According to PET-MAD-S 1.6 (machine-learned potential), Ge2 Mg1 N4 Sn1 (Cm) has a wavenumber of the lowest-lying optical phonon at the Brillouin zone centre (negative if imaginary) of -107.4 cm^-1.